DFT results

- gaseous In(OtBu), name: (tert-butoxo)indium: ωB97M-V//ωB97X-D3(BJ) (remark: not checked against measurements) IE_ad 8.14 eV
- an isolated pair of neutral Zn and Re atoms, lowest electronic state found, relative to the separate atoms: scalar-relativistic PBE0 (remark: not checked against measurements) interatomic potential energy U(r) at r = 0.8 Å 441.2 eV, interatomic potential energy U(r) at r = 0.9 Å 264.4 eV
- RuH(PF$_2$)(PF$_3$)(a) → RuH(PF$_3$)(a) + PF$_2$(a) on the ruthenium (0001) surface: harmonic transition-state theory on RPBE//rev-vdW-DF2 (remark: the barrier may be too low, as DFT didn't follow the whole path; an earlier saddle may be higher) log10 k$_f$(200 °C) in s⁻¹ 4.7, log10 k$_f$(300 °C) in s⁻¹ 6.1, log10 k$_f$(400 °C) in s⁻¹ 7.1
- complex formed between RhH(CO)$_4$ and OH prior to the gas-phase abstraction yielding Rh(CO)$_4$ and H$_2$O, doublet: ωB97M-V//ωB97X-D3(BJ) (remark: not checked against measurements) enthalpy change from the free reactants at 298 K -47.4 kJ/mol
- monoclinic InGaZnO$_4$ in P2/m, Sn$_{Ga}$–V$_{O}$ complex, Ga and Zn ordered in rows, charge +1, on the O site with 2 Ga at 1.88 to 2.15 Å and 2 Zn at 1.97 Å, atom: O with 1 Ga at 1.86 Å, 2 Zn at 2.01 to 2.02 Å and 1 Sn at 2.25 Å, 2.3 Å from the defect: HSE06 ΔSCF on r2SCAN geometries (remark: such values missed their lab check) ΔE$_B$(O 1s) relative to the same site in the perfect lattice 0.58 eV, O 1s BE shift referenced to the mean over O sites in the pristine host 0.65 eV
- α-cristobalite SiO$_2$(101) with 4.9 Q3 silanols (single Si-OH) per nm², reaction O-SiH3* + H2O2 → O-SiH2(OH)* + H2O (oxidant's insertion; following O-H* + SiH3(NiPr2) → O-SiH3* + HNiPr2; the grafted Si is bonded to one O of the surface), 1.63 nm² cell: ωB97M-V//r2SCAN+rVV10 with a CCSD(T) cluster correction (remark: not checked against measurements) reaction barrier starting from an intermediate, E$_{act}$ 1.60 eV
- amorphous Ga-Zn-O with Ga:Zn = 2:1, 96 O atoms, defect-free, quenched sample 1: DFT-r2SCAN (remark: not checked against measurements; a learned potential made the glass) average initial-state O 1s binding energy shift of the 42 atoms bonded to 2 Ga and 1 Zn, relative to the average over all O atoms -0.04 eV, average initial-state O 1s binding energy shift of the 12 atoms bonded to 2 Ga and 2 Zn, relative to the average over all O atoms 0.10 eV, average initial-state O 1s binding energy shift of the 25 atoms coordinated by 3 Ga, relative to the average over all O atoms 0.28 eV, average initial-state O 1s binding energy shift of the 11 atoms bonded to 1 Ga and 2 Zn, relative to the average over all O atoms -0.50 eV, average initial-state O 1s binding energy shift of the 4 atoms bonded to 1 Ga and 3 Zn, relative to the average over all O atoms -0.11 eV
- [In(C$_6$H$_4$N$_3$)(H$_2$O)$_6$]2+ in water, pentagonal bipyramidal, singlet, ligand bound by 1 ring N; ligand, in any protonation state: benzotriazole: ωB97M-V/SMD//B3LYP-D4 with no outer waters In IAO atomic charge 1.62 e, intrinsic atomic orbital charge on the benzotriazole ligand -0.57 e, average H2O ligand charge (IAO) 0.16 e, IAO partial charge of the most positively charged hydrogen atom 0.447 e
- Ni(TMEDA)Cl$_2$* conversion to Ni(TMEDA)Cl* by reaction with Al(CH$_3$)$_2$Cl* (by-product Al(CH$_3$)$_2$Cl$_2$*) on the Al/Ni-terminated NiAl(110) slab, tmeda: tetramethylethylenediamine: optB88-vdW//rev-vdW-DF2 (remark: the same calculation in rev-vdW-DF2 missed its lab check; the path may rise further; only an estimate, as no saddle converged; further bonds break past the saddle) E$_a$ relative to separately adsorbed reactants 0.57 eV
- a single Co adatom on one layer of pseudomorphic Ag on Pt(111): RPBE (remark: not checked against measurements; the added element's arrangement is assumed) surface migration energy by the hopping mechanism, easiest direction 0.037 eV
- N on O's site in amorphous In-Zn oxide (In:Zn = 1:2), at an O site originally bonded to Zn at 1.92 Å, Zn at 1.99 Å, Zn at 2.06 Å, In at 2.28 Å: DFT-HSE06 (remark: a learned potential made the glass; not checked against measurements, and a related check on crystals missed; a single hole may be bound too weakly; one site in one model) effective correlation energy U_eff -0.37 eV
- Ag on Ti's site in amorphous TiSi, mean over sites: RPBE on r2SCAN geometries (remark: not checked against measurements; a learned potential made the glass; only 2 sites gave a value; sites were chosen for an easy hop of the host's atom) ΔE‡ for the hop into a neighboring Ti vacancy 0.19 eV
- O at the Σ3 (112)[1-10] symmetric tilt grain boundary in fcc Rh, interstitial, 5.65 solute atoms per nm²: DFT-r2SCAN (remark: the solute changed the boundary's structure) nearest-neighbor O-Rh distance (shortest) 1.98 Å, O solute Bader net charge -0.88 e, expansion normal to the boundary relative to the clean boundary 0.35 Å
- ScF$_3$(100) surface at a six-coordinate site, reaction Sc(acac)2* + F* → Sc vacancy + ScF(acac)2(g) at a top Sc atom (originally bonded to 6 F), 1.62 nm² cell: r2SCAN+rVV10 (remark: not checked against measurements; a state may be metastable; crowded by its periodic images; includes a rearrangement of the surface; the vacancy's form may be peculiar to r2SCAN+rVV10) desorption energy of the etching product 4.15 eV
- fifth transition state in the aqueous cleavage of the Si-N bond of Si(NH2)2-NH in the ring Si(NH2)2NH(SiH2NH)2 (a cluster model of silicon nitride) by water (helped by H3PO4), 3 further explicit waters, etchant at 1 mol/L, associative path; at this point: Si-N breaks: ωB97M-V/SMD//B3LYP-D4 Si–N(leaving group) Wiberg bond index 0.19, intrinsic atomic orbital (IAO) charge on the Si center 1.78 e, intrinsic atomic orbital (IAO) charge of the departing nitrogen -0.98 e
- β-Si$_3$N$_4$, Pt$_{Si}$, charge -1, spin 1/2, about C1 symmetry, nucleus: Si with 4 N at 1.66 to 1.75 Å, 3.18 Å from the atom with the most spin, mean of 2 alike: PBEsol on HSE06 geometries integrated spin magnetization in the atom's Voronoi volume 0.011 electrons